Computed values

Rh [Fm$\bar{3}$m], cleavage along a (111) plane doped with In at Rh sites, 1 In per 4 primitive in-plane unit cells (planar density 4.0 × 10¹⁴ cm⁻²), electrically neutral cell, cleaved between layers initially 2.19 Å apart, In on the relaxed fracture surface by r2SCAN meta-GGA (remark: r2SCAN probably overstates the clean faces' magnetism) => work function (of the face with In) 4.78 eV
Pt [Fm-3m], (3 -1 1) surface, unreconstructed, vicinal to (100) by r2SCAN+rVV10 on rescaled PBEsol geometries (remark: not checked against measurements) => work function 5.67 eV